DFT results

Compound & Symmetry & Case & Method & Remark & Result \\
\hline
Ta3CaN & Cmcm, no. 63 & - & MACE-MPA-0 (machine-learned potential) & - & bulk modulus K 129 GPa \\
HfTaNb2Ni4Si8 & I4mm, no. 107 & spins alternating (110) planes & HSEsol & - & magnetization M 0.00 μB per atom \\
CdBe3Se2Te2 & R3m, no. 160 & - & MACE-MPA-0 (machine-learned potential) & - & formation energy from the elements -0.50 eV per atom \\
SrGe2I6 & C2/m, no. 12 & -2% biaxial strain in the (001) plane & rev-vdW-DF2 & - & electron effective mass 0.43 mₑ \\
Fe2Pt7 & P-31m, no. 162 & +1% uniaxial strain along [0001] & PBEsol+DMFT & - & largest lasting magnetic moment of any d shell in the paramagnetic regime 2.826 μB; maximum instantaneous local moment of a d shell 2.978 μB \\
Fe2Co3Ge & C2/m, no. 12 & - & PET-OMat-S (machine-learned potential) & - & isotropic shear modulus μ (Hill approximation) 66.39 GPa; Hill Young's modulus E_H 176.0 GPa; Hill-averaged Poisson ratio 0.325; longitudinal wave speed c_L in a polycrystal 5.452 km/s; isotropic aggregate V_S 2.774 km/s; Debye characteristic temperature from elastic data 409.0 K \\
tantalum nitride (TaN) & P-62m, no. 189 & +3% uniaxial strain along [1-100] & r2SCAN & doubtful: the average over energy may be far from the value at the Fermi level itself, and can even change the other way & density of states N(E) averaged over approximately E_F ± 0.2 eV 0.092 states/eV per atom \\
Fe4Co5 & I4/mmm, no. 139 & - & MEAM (force field) & without LO-TO splitting & ω_max(Γ) 294 cm⁻¹ \\